Simulation summary

beta-Ga₂O₃, S on the O site complexed with Zn on the Ga site (S_O–Zn_Ga), charge -1, on the O site with 3 Ga at 1.84 to 1.94 Å and the Ga site with 4 O at 1.84 to 1.87 Å, atom: S with 1 Zn at 2.21 Å, 2 Ga at 2.25 Å and 4 O at 2.85 to 2.86 Å, part of the defect
functional: HSE06 ΔSCF on r²SCAN geometries
remark: such values missed their lab check, which had only other elements
S 2p core-level binding energy shift relative to substitutional S on the O site in charge state 0: -0.78 eV